DFT results

A (1 0 0) slab of α-cesium hydrogen difluoride (12.2-Å-thick slab) was studied in CHGNet 0.3.0 (machine-learned potential), where its surface energy equals 0.1 J/m2. Within PET-OMat-S (machine-learned potential), a (1 1 0) slab of tetragonal AlCo₂Nb in P4/mmm (5.9-Å-thick slab) is found to have a surface energy of 2.2 J/m2. A (0 0 1) slab of orthorhombic NbTa₂Si₆ in C222 (6.6-Å-thick slab) was studied in PBEsol (remark: doubtful: it includes the strain energy of another functional's geometry), where its surface energy equals 2.6 J/m2. Within r2SCAN, a (1 1 0) slab of chalcopyrite silver aluminium selenide (4.3-Å-thick slab) is found to have a surface energy of 0.4 J/m2.